Task: estimate the DFT-HSE06 result for trigonal MgMnH₆ [P312] (remark: not the ground state).
Answer: calculated band gap 0.84 eV

Q: What does DFT-PBEsol give for CuGaTeS [Cc] (-1% biaxial strain in the (001) plane)?
A: The calculated band gap is 0.61 eV.

Q: What does DD-r²SCANH give for monoclinic sulfur mononitride [P2₁/c]?
A: The calculated band gap is 4.24 eV.

Q: What does DFT-PBEsol give for orthorhombic Cu₅Ga [Cmmm]?
A: The calculated band gap is 0.00 eV.

Task: estimate the HSEsol result for tetragonal NaLaSn₂O₆ [P4/mmm].
Answer: calculated band gap 3.25 eV

Q: What does mBJ give for orthorhombic Mg₂Cd₂S₂SeTe [Amm2]?
A: The calculated band gap is 2.37 eV.

Q: What does HISS give for carbon dioxide phase III (at 2 GPa)?
A: The calculated band gap is 9.52 eV.

Task: estimate the SG4 result for YRu2Cd3 [P6/mmm] (at 20 GPa).
Answer: calculated band gap 0.00 eV